Calculated properties

With r2SCAN+rVV10, we obtain for trigonal ordered W$_{0.25}$Mo$_{0.75}$TeSe in P3m1, trigonal an average QTAIM charge of W of 1.21 e, an average QTAIM charge of Mo of 0.79 e, an average QTAIM charge of Te of -0.31 e and an average QTAIM charge of Se of -0.58 e.
With DFT-r2SCAN, we obtain for the 193Ir Mössbauer spectrum of tetragonal Ir$_{4}$Zn$_{2}$GaGe in P4/mmm, tetragonal an Ir isomer shift δ (vs. Ir metal) of -1.31 mm/s.
With DFT-r2SCAN, we obtain for tetragonal W$_{2}$RhB$_{2}$ in P4/mbm, tetragonal a ρ × λ (worst axis) of 18.7 ×10⁻¹⁶ Ω m².
Calculations on tetragonal Rb$_{3}$MgH$_{5}$ in I4/mcm, tetragonal with DFT-r2SCAN yield an E(VB) − E(VB−1) of 0.63 eV.
With DFT-r2SCAN, we obtain for HfMn2Ge2 in I4/mmm an occupation n_5d per Hf atom of 3.1, an occupied Hf 5d band center relative to the Fermi level of -2.69 eV, an occupation n_3d per Mn atom of 5.9, an occupied Mn 3d band center relative to the Fermi level of -2.28 eV, an occupation n_4s per Ge atom of 1.3 and an occupied Ge 4s band center relative to the Fermi level of -9.88 eV.
Calculations on monoclinic Rh$_{2}$PdSn$_{4}$ in C2/m, monoclinic with DFT-r2SCAN yield an incompressibility of 102 GPa.
Calculations on monoclinic BaPd$_{2}$BiAs in P2$_{1}$/m, monoclinic with DFT-r2SCAN yield a C$_{46}$ of -9.9 GPa.
Calculations on monoclinic C$_{12}$H$_{21}$NO$_{2}$ in Cc, monoclinic with r2SCAN+SOC yield a spin splitting of the valence band of 0.00 meV and a conduction-electron spin splitting of 0.00 meV.
Calculations on tetragonal Ca$_{2}$Ag$_{3}$Ga$_{4}$Al in P-4m2, tetragonal with DFT-r2SCAN yield an imaginary dielectric function ε$_{2}$ (interband only) at 3 eV of 12 and an imaginary dielectric function ε$_{2}$ (interband only) at 5 eV of 4.8.
With DFT-r2SCAN, we obtain for orthorhombic VAu$_{2}$ in Immm, orthorhombic a DOS at E$_{F}$ of 0.44 per eV per atom.
Calculations on hexagonal Mg$_{3}$Pd$_{2}$AuIn$_{3}$ in P-62m, hexagonal with DFT-r2SCAN yield a volume of 18.7 Å^3/atom.
With DFT-r2SCAN, we obtain for Zr2MnRh in Fm-3m a colour parameter L* of 78, a redness (a*) of 4, a color parameter b* of 8 and a CIELAB chroma C* of 9.